First-principles data

monoclinic Sc6Ge2PSe3 (space group #12) by r2SCAN => imaginary part of the interband dielectric function at 0.5 eV 1.8, imaginary part of the interband dielectric function at 0.75 eV 4.7, imaginary part of the interband dielectric function at 1 eV 8.7, imaginary part of the interband dielectric function at 1.25 eV 12, imaginary part of the interband dielectric function at 1.5 eV 14, imaginary part of the interband dielectric function at 2 eV 13
monoclinic Ag2TeSe2 (space group #12) by r2SCAN+rVV10 => imaginary part of the interband dielectric function at 0.5 eV 7.7, imaginary part of the interband dielectric function at 0.75 eV 6.8, imaginary part of the interband dielectric function at 1 eV 11, imaginary part of the interband dielectric function at 1.25 eV 14, imaginary part of the interband dielectric function at 1.5 eV 15, imaginary part of the interband dielectric function at 2 eV 19
Sr3Ga2Sn4 (space group C2/m) by r2SCAN => imaginary part of the interband dielectric function at 0.5 eV 19, imaginary part of the interband dielectric function at 0.75 eV 20, imaginary part of the interband dielectric function at 1 eV 20, imaginary part of the interband dielectric function at 1.25 eV 19, imaginary part of the interband dielectric function at 1.5 eV 22, imaginary part of the interband dielectric function at 2 eV 22
La2YSn7 (space group Cmmm) by r2SCAN => imaginary part of the interband dielectric function at 0.5 eV 78, imaginary part of the interband dielectric function at 0.75 eV 59, imaginary part of the interband dielectric function at 1 eV 45, imaginary part of the interband dielectric function at 1.25 eV 36, imaginary part of the interband dielectric function at 1.5 eV 34, imaginary part of the interband dielectric function at 2 eV 22